Computed values

## tetragonal ordered Cd0.5Hg0.5BeTe2 (I-4)
DFT-PBEsol results
remark: doubtful
electron band mass: 0.15 m₀